Computed values

We ran PET-OMat-S (machine-learned potential) on In1 Pd6 V1 (P4/mmm, No. 123) and found that its arithmetic mean of the Voigt and Reuss shear moduli is 63.31 GPa, its isotropic Young's modulus in the Voigt–Reuss–Hill (VRH) scheme is 167.4 GPa, its elastic constant C11 is 219.2 GPa, its elastic constant C12 is 129.2 GPa, its elastic constant C13 is 126.2 GPa and its elastic constant C33 is 207.7 GPa.

We ran PET-OMat-S (machine-learned potential) on Al1 In1 O8 W2 (Cm, No. 8) (remark: doubtful: it relaxed to a cell whose proportions differ from the given one's by over 8%) and found that its arithmetic mean of the Voigt and Reuss shear moduli is 94.34 GPa, its isotropic Young's modulus in the Voigt–Reuss–Hill (VRH) scheme is 244.1 GPa, its Γ-point frequency of the computational cell's topmost phonon branch is 793.5 cm^-1, its E_mix (ref. WAlO4 and WInO4, both C2/m) is 8.132 meV per atom, its ν_VRH is 0.294 and its longitudinal acoustic velocity (polycrystalline average) is 6.505 km s⁻¹.

When Cd2 Mg1 O4 Zn1 (R3m, No. 160) is calculated with MACE-MPA-0 (machine-learned potential), the arithmetic mean of the Voigt and Reuss shear moduli is 25.32 GPa, the isotropic Young's modulus in the Voigt–Reuss–Hill (VRH) scheme is 70.02 GPa, the elastic constant C11 is 139.8 GPa, the elastic constant C12 is 71.32 GPa, the elastic constant C13 is 73.13 GPa and the elastic constant C33 is 190.4 GPa.

We ran PET-OMat-S (machine-learned potential) on RbZnP (P63/mmc) and found that its arithmetic mean of the Voigt and Reuss shear moduli is 22.53 GPa, its isotropic Young's modulus in the Voigt–Reuss–Hill (VRH) scheme is 55.54 GPa, its elastic constant C11 is 99.37 GPa, its elastic constant C12 is 29.27 GPa, its elastic constant C13 is 8.51 GPa and its elastic constant C33 is 47.66 GPa.

When Ge1 S1 Y1 (P4/nmm, No. 129) is calculated with PET-MAD-S 1.6 (machine-learned potential), the arithmetic mean of the Voigt and Reuss shear moduli is 55.92 GPa, the isotropic Young's modulus in the Voigt–Reuss–Hill (VRH) scheme is 137.6 GPa, the elastic constant C11 is 169.4 GPa, the elastic constant C12 is 57.87 GPa, the elastic constant C13 is 40.31 GPa and the elastic constant C33 is 153.6 GPa.

We ran vdW-DF-C09 on Au1 La2 Li1 O2 Se2 (P-4m2, No. 115) and found that its arithmetic mean of the Voigt and Reuss shear moduli is 29.54 GPa, its isotropic Young's modulus in the Voigt–Reuss–Hill (VRH) scheme is 78.35 GPa, its elastic constant C11 is 147.3 GPa, its elastic constant C12 is 56.92 GPa and its elastic constant C13 is 53.09 GPa.

We ran GGA-PBEsol on Al1 In4 N5 (Imm2, No. 44) and found that its arithmetic mean of the Voigt and Reuss shear moduli is 61.89 GPa, its isotropic Young's modulus in the Voigt–Reuss–Hill (VRH) scheme is 162.6 GPa, its Γ-point frequency of the computational cell's topmost phonon branch is 664.3 cm^-1, its ν_VRH is 0.314, its hardness (Vickers, empirical estimate) is 9.345 GPa and its longitudinal acoustic velocity (polycrystalline average) is 5.954 km s⁻¹.

When In4SbP3 (P-43m) is calculated with PET-OMAD-S (machine-learned potential), the arithmetic mean of the Voigt and Reuss shear moduli is 27.65 GPa, the isotropic Young's modulus in the Voigt–Reuss–Hill (VRH) scheme is 71.36 GPa, the Γ-point frequency of the computational cell's topmost phonon branch is 297.3 cm^-1, the E_mix (ref. InP and InSb, both F-43m) is 36.98 meV per atom, the ν_VRH is 0.290 and the hardness (Vickers, empirical estimate) is 4.176 GPa.

When Ag1 Au1 Sn1 (F-43m, No. 216) is calculated with SevenNet-0 (machine-learned potential), the arithmetic mean of the Voigt and Reuss shear moduli is 1.68 GPa, the isotropic Young's modulus in the Voigt–Reuss–Hill (VRH) scheme is 4.99 GPa, the elastic constant C11 is 67.96 GPa, the elastic constant C12 is 66.67 GPa, the elastic constant C44 is 3.11 GPa and the ν_VRH is 0.488.

We ran SevenNet-0+D3(BJ) (machine-learned potential) on Ba1 C1 F1 O3 Rb1 (P-6m2, No. 187) (remark: doubtful: the cell is unstable against strain in DFT) and found that its arithmetic mean of the Voigt and Reuss shear moduli is 10.06 GPa, its isotropic Young's modulus in the Voigt–Reuss–Hill (VRH) scheme is 27.65 GPa, its elastic constant C11 is 54.27 GPa, its elastic constant C12 is 44.48 GPa, its elastic constant C13 is 12.98 GPa and its elastic constant C33 is 80.68 GPa.

When Cu1 Ge1 Nb1 (I4/mmm, No. 139) is calculated with PET-OMat-S (machine-learned potential), the arithmetic mean of the Voigt and Reuss shear moduli is 75.67 GPa, the isotropic Young's modulus in the Voigt–Reuss–Hill (VRH) scheme is 195.0 GPa, the elastic constant C11 is 239.8 GPa, the elastic constant C12 is 114.3 GPa, the elastic constant C13 is 106.5 GPa and the elastic constant C33 is 247.5 GPa.

When Cu4 Sn1 Te4 (I-42m, No. 121) is calculated with PET-OMAD-S (machine-learned potential), the arithmetic mean of the Voigt and Reuss shear moduli is 12.48 GPa, the isotropic Young's modulus in the Voigt–Reuss–Hill (VRH) scheme is 34.70 GPa, the elastic constant C11 is 57.25 GPa, the elastic constant C12 is 46.57 GPa, the elastic constant C13 is 47.31 GPa and the elastic constant C33 is 87.40 GPa.